Simulation summary

Ba2Nd2Co4O11 in Pmmm, (001) surface, ending in 2 O over Ba, from the bulk band edges / r2SCAN (remark: 4f levels left out) / ionization potential 2.87 eV
beta-Si3N4 in P63/m, interstitial Al, in the growth that favours it most / r2SCAN with HSE06 band edges (remark: further charges may be stable) / formation energy with Fermi level at valence band top (charge +3) -0.76 eV / formation energy with Fermi level at valence band top (charge +2) 0.82 eV
BiAsS3 in Pnma, no. 62, (101) surface plane, S-terminated, with AsS and S beneath / r2SCAN+rVV10 / surface energy 0.34 J/m2
CaGe2O5 in P-1, no. 2, substitutional aluminum impurity at the germanium site, position 1a, x/a = 0, y/b = 0, z/c = 0 / r2SCAN with HSE06 band edges (remark: further charges may be stable) / zero phonon line (electron capture at charge 0) 2.95 eV / relaxation energy (electron capture at charge 0) 1.22 eV / mean phonon energy (electron capture at charge 0) 63 meV / lower bound on the Huang Rhys factor (electron capture at charge 0) 19.3 / classical barrier to nonradiative capture (electron capture at charge 0) 0.62 eV / emission peak if radiative (electron capture at charge 0) 1.73 eV
V3B2 in P4/mbm, dilute Al solute / r2SCAN (remark: it replaces V) / heat of solution at saturation 0.58 eV / change of volume 0.7 Å³ per solute atom
LiMo2SbO8 in C2/c, no. 15, (001) surface plane, terminated by half a plane of LiO2, with O beneath / r2SCAN / tensile surface stress averaged over directions 0.0 N/m
Sr2GeSe4 in Ama2, Se vacancy, site 8c at 0.06 0.28 0.14 / r2SCAN+rVV10 with HSE06 band edges (remark: further charges may be stable) / unpaired electrons (charge +2) 0.00 / unpaired electrons (charge +1) 1 / unpaired electrons (charge 0) 0.00
BaGa2Ge2O8 in P2_1/c, no. 14, vacant barium site / r2SCAN with HSE06 band edges / zero phonon line (electron capture at charge -1) 3.03 eV / relaxation energy (electron capture at charge -1) 1.25 eV / mean phonon energy (electron capture at charge -1) 61 meV / lower bound on the Huang Rhys factor (electron capture at charge -1) 20.5 / classical barrier to nonradiative capture (electron capture at charge -1) 0.64 eV / emission peak if radiative (electron capture at charge -1) 1.79 eV